According to HSE06, monoclinic Lu₂OS₂ (P2₁/c, no. 14) has a formation energy per atom of -2.76 eV/atom.
At the MACE-MPA-0 (machine-learned potential) level, tetragonal Pd₂Co₃ (P4/mmm, no. 123) (fixed Co₃Ni₂ cell) shows a G_VRH of 170.9 GPa, a VRH-averaged elastic modulus E of 456.5 GPa, a C11 of 771.1 GPa, a C12 of 263.4 GPa, a C13 of 370.3 GPa and a C33 of 609.4 GPa.
At the optPBE-vdW level, hexagonal In₅PdY₃ (P6̄2m, no. 189) (ε_[11̄00] = -0.75%, uniaxial) shows a near-Fermi-level density of states (DOS, window half-width ≈ 0.2 eV) of 0.326 states/eV per atom.
According to LDA, monoclinic AuAgK₂Te₂ (C2/m, no. 12) has an average volume per atom of 31.1 Å3/atom.
At the rev-vdW-DF2 level, rhombohedral SnZnS₃ (R3̄, no. 148) shows a formation energy per atom of -0.58 eV/atom.
At the MS-B86bl level, Co3CuAg4 (P3m1) shows a near-Fermi-level density of states (DOS, window half-width ≈ 0.2 eV) of 0.580 states/eV per atom, a spin polarization near EF of -49.99 % and a max. atomic spin moment ms of 1.999 μB.
According to SevenNet-0 (machine-learned potential), rhombohedral BiAu₃Na₂RbAs (R3m, no. 160) (remark: doubtful: it relaxed to a cell whose proportions differ from the given one's by over 8%) has a formation energy per atom of -0.39 eV/atom.
According to PBEsol, ScIn2Ga2N5 (Imm2) has a bulk elastic modulus of 155 GPa.